With r²SCAN, we obtain for Pd segregant at the Σ11 (113)[11̄0] STGB in fcc Cu (substitutional at a Cu site 2.2 Å from the GB plane, one solute per 0.85 nm²) (remark: this method missed its lab check) a ΔE_seg (bulk Cu substitutional reference, negative = exothermic segregation) of -0.01 eV.